r2SCAN+rVV10 run on K3SrF5 (Cmc21) finished: formation energy = -3.39 eV/atom
DFT-r2SCAN run on Ti3CrC (C2/m) finished: formation energy = -0.40 eV/atom